LDA run on Zr3Ru2Pt (P4/mmm) (remark: doubtful) finished: density of states N(E) averaged over approximately EF ± 0.2 eV = 0.658 states/eV per atom